Ga5AlP2As4 [R3, rhombohedral] was studied in rSCAN (remark: doubtful: it includes the strain energy of another functional's geometry), where its E_f equals -0.50 eV/atom. Within GGA-PBEsol, Na2CaHfTe4 [P2/m, monoclinic] is found to have an E_f of -1.05 eV/atom.